Q: What does SCAN give for In3La2YGa3 (space group Amm2) (remark: doubtful: it includes the strain energy of another functional's geometry)?
A: The formation energy referenced to the P-62m phases of InYGa and InLaGa is 5.379 meV/atom.